First-principles data

HSE06-D3//r2SCAN+rVV10 gives Si(OEt)4 adsorbed on fluorinated α-Al2O3(0001), with 15.3 bridging F per nm² (coverage 0.73 per nm², intact) (remark: not checked against measurements) an adsorption energy (negative if bound) of -0.80 eV.

RPBE-D3//r2SCAN+rVV10 gives HNEt2 adsorbed on hydroxylated anatase TiO2(001), with 4.7 terminal OH per nm² (non-dissociative adsorption, θ = 0.78 nm⁻²) (remark: not checked against measurements; the real surface's reconstruction is left out; at best metastable, as a reacted form is lower in r2SCAN+rVV10) an adsorption energy (negative if bound) of -1.10 eV.

RPBE//rev-vdW-DF2 predicts that N$_{2}$H$_{4}$ adsorbed on the (111) face of iridium after preadsorption of 1.2 C5H4CH3 groups per nm² (cell cross-section 1.61 nm^2) (remark: the same calculation in rev-vdW-DF2 missed its lab check on clean surfaces) has an adsorption energy (negative if bound) of -0.65 eV.

r2SCAN+rVV10 predicts that MgCp2 adsorbed on Ge(100)-(2×1), with one H on each dimer atom (non-dissociative adsorption, θ = 0.78 nm⁻²) (remark: not checked against measurements) has an adsorption energy (negative if bound) of -0.51 eV.

RPBE-D3//r2SCAN+rVV10 predicts that MgCp2 adsorbed on bare monoclinic ZrO2(-111) (non-dissociative adsorption, θ = 0.75 nm⁻²) (remark: not checked against measurements; partly dissociated, with a bond stretched by over 18%) has an adsorption energy (negative if bound) of -1.80 eV.

RPBE-D3//r2SCAN+rVV10 gives SiMe2(NMe2)2 adsorbed on amorphous Si3N4 with 4.3 NH2 and 4.3 NH per nm² (non-dissociative adsorption, θ = 0.86 nm⁻²) (remark: not checked against measurements; one small patch, and a learned potential made the glass; the surface is metastable, as it has a lower form) an adsorption energy (negative if bound) of -0.81 eV.

rev-vdW-DF2 predicts that N$_{2}$ on Cl-precovered Rh(111) (7.0 Cl/nm²) (cell cross-section 1.01 nm^2) (remark: this method missed its lab check on clean surfaces) has an adsorption energy (negative if bound) of -0.10 eV.

r2SCAN+rVV10//rev-vdW-DF2 gives Si$_{2}$Cl$_{6}$ on the Si-terminated PtSi(011) surface (axes b < a < c) (remark: the same calculation in rev-vdW-DF2 missed its lab check) an adsorption energy (negative if bound) of -0.57 eV and a formation energy (against HCl(g), SiH4(g) and H2(g)) of -5.49 eV.

ωB97M-V//r2SCAN+rVV10 gives ZnEt2 adsorbed on fluorinated bixbyite Y2O3(111), with 3.1 bridging F per nm² (non-dissociative adsorption, θ = 0.52 nm⁻²) (remark: not checked against measurements) an adsorption energy (negative if bound) of -1.37 eV.

rev-vdW-DF2 gives N$_{2}$ adsorbed on the W(110) surface (remark: this method missed its lab check) an adsorption energy (negative if bound) of -1.70 eV and a formation energy (against NH3(g) and H2(g)) of -0.02 eV.

RPBE//rev-vdW-DF2 predicts that O$_{3}$ adsorbed on the (0001) face of ruthenium with an existing adlayer of 1.9 acac/nm² (1.59 nm² cell, acac: acetylacetonate) (remark: the same calculation in rev-vdW-DF2 missed its lab check on clean surfaces; includes a transfer of charge that depends on the cell, and is probably overstated; an adsorbed state may be short-lived; only a state on top of the layer, and a chemisorbed one may have been missed; it may split as it lands) has an adsorption energy (negative if bound) of -0.39 eV.

rev-vdW-DF2 gives CH$_{3}$ adsorbed on the Pt(111) surface (remark: this method missed its lab check) an adsorption energy (negative if bound) of -2.28 eV and a formation energy (against CH4(g) and H2(g)) of 0.18 eV.